Simulation summary

Task: estimate the r2SCAN result for an O atom (bonded to 1 In, 1 Ga and 1 Zn; 2.55 Å from the defect) at an O vacancy holding one H (charge -1; as H on metal; the missing O was bonded to 1 Ga and 2 Zn; nearest metals Zn at 1.9 Å, Ga at 2.0 Å, Zn at 2.1 Å, Ga at 2.6 Å and Zn at 2.9 Å) in amorphous InGaZnO4 (remark: not checked against measurements; a learned potential made the glass; metals trap two of the electrons, and in HSE06 such forms are almost never as stable as charge +1; includes a lasting rearrangement of the glass; without the cell's charged background, about 0.2 eV higher per unit of positive charge; with the core hole its sign may differ).
Answer: initial-state O 1s core-level shift (CLS) from the mean O binding energy in the defect-free film -0.18 eV and initial-state O 1s core-level binding energy shift relative to the same atom in the defect-free structure 0.06 eV